DFT-r2SCAN predicts that La5InAl5 in P-6m2 has a Fermi velocity v_F (rms) of 0.28 ×10⁶ m/s, a logarithmic moment ω_ln of the Eliashberg function of 11 meV, a ħω̄_2 of 16 meV, an Eliashberg function moment 2∫ω α²F(ω) dω of 130 meV², a median phonon energy weighted by α²F(ω)/ω of 10 meV and a high-energy cut-off of the phonon spectrum of 44 meV.

DFT-r2SCAN predicts that YPdZn in Pnma has a Fermi velocity v_F (rms) of 0.51 ×10⁶ m/s, a logarithmic moment ω_ln of the Eliashberg function of 12 meV, a ħω̄_2 of 14 meV, an Eliashberg function moment 2∫ω α²F(ω) dω of 74 meV², a median phonon energy weighted by α²F(ω)/ω of 12 meV and a high-energy cut-off of the phonon spectrum of 23 meV.

PBEsol + spin-orbit coupling gives CaAu5 in F-43m a Fermi velocity v_F (rms) of 0.70 ×10⁶ m/s, a logarithmic moment ω_ln of the Eliashberg function of 5.3 meV, a ħω̄_2 of 7.7 meV, an Eliashberg function moment 2∫ω α²F(ω) dω of 24 meV², a median phonon energy weighted by α²F(ω)/ω of 4.3 meV and a high-energy cut-off of the phonon spectrum of 28 meV.

DFT-r2SCAN gives TaW in Fd-3m a Fermi velocity v_F (rms) of 0.74 ×10⁶ m/s, a logarithmic moment ω_ln of the Eliashberg function of 15 meV, a ħω̄_2 of 17 meV, an Eliashberg function moment 2∫ω α²F(ω) dω of 120 meV², a median phonon energy weighted by α²F(ω)/ω of 18 meV and a high-energy cut-off of the phonon spectrum of 25 meV.